| formula | system | theory | remark | NQCC C_Q for ¹⁷O [MHz] |
|---|---|---|---|---|
| amorphous InGaZnO4 of low density (5.53 g/cm³) | O atom (bonded to 3 In and 1 Ga; 3.54 Å from the defect) at an O vacancy holding one H (charge -1; as H on metal; the missing O was bonded to 2 In and 1 Zn; nearest metals In at 2.0 Å, In at 2.1 Å, Zn at 2.7 Å, Zn at 3.5 Å and In at 3.6 Å) | LAK on r2SCAN geometries | such values missed their lab check; a learned potential made the glass; it may ionize in a larger cell; metals trap two of the electrons, and in HSE06 such forms are almost never as stable as charge +1 | -2.34 |